Simulation summary

S at the Σ5 (210)[001] symmetric tilt grain boundary in fcc Ir (substituting for Ir, 1.21 solute atoms per nm²) was studied in DFT (r2SCAN), where its minimum S–Ir separation equals 2.21 Å, its sulfur solute charge by Bader partitioning equals -0.23 e and its expansion normal to the boundary relative to the clean boundary equals -0.02 Å.